Simulation summary

Q: What does DD-PBE0 on HSE06 geometries give for As on In's site in zinc-blende InP (F-43m) (charge +1, spin 1/2, about Td symmetry, nucleus: In with 4 P at 2.55 to 2.56 Å, 6.47 Å from the atom with the most spin, mean of 12 alike)?
A: The net spin on the atom (in its Voronoi cell) is 0.000 electrons.

Q: What does binary-encounter-Bethe (BEB) theory on G0W0 levels//ωB97X-D3(BJ) give for gaseous GeMe3(CF3) (name: trimethyl(trifluoromethyl)germane) (remark: not checked against measurements)?
A: The total electron-impact ionization cross section at 12 eV is 0.218 Å², the total electron-impact ionization cross section at 15 eV is 1.22 Å², the total electron-impact ionization cross section at 20 eV is 4.64 Å², the total electron-impact ionization cross section at 30 eV is 10.3 Å², the total electron-impact ionization cross section at 50 eV is 15.5 Å² and the total electron-impact ionization cross section at 70 eV is 17.0 Å².

Q: What does ωB97X-D3(BJ) give for the transition state of the gas-phase protolysis Mo(N(CH3)2)4 + N2H4 → Mo(N(CH3)2)3(NH2NH) + HN(CH3)2 (on the singlet potential energy surface)?
A: The H-N distance (forming bond) is 1.24 Å and the H-N Mayer bond order (forming bond) is 0.49.

Task: estimate the HSE06 (partly with r²SCAN force constants) + T-matrix and Boltzmann transport result for Fe replacing B in BN (F-43m, #216) (charge state -2, 3 unpaired electrons, free-carrier scattering neglected, defect concentration 1 × 10²⁰ cm⁻³) (remark: the same calculation in r2SCAN missed its lab check on dopants that give free carriers; leaves out scattering by the defect's spin or reorientation; from a small supercell, whose images affect the defect strongly).
Answer: lattice thermal conductivity at 300 K (with only the defect's mass change) 407 W/(m K)